## Sc6FeAs2 [P-62m], (10-10) surface
r2SCAN+rVV10 results
vacuum work function: 3.2 eV

## ScInN2 [Pna21]
r2SCAN with independent particles and HSE06's gap results
Abbe number: 17.3
spread of the absorption onset energy E_onset between polarisations: 0.22 eV
high-frequency dielectric constant ε∞ in the independent-particle approximation: 5.66
maximum theoretical power conversion efficiency (PCE) of a solar absorber layer 500 nm thick: 1.0 %
α at λ = 589 nm: 0.00 per μm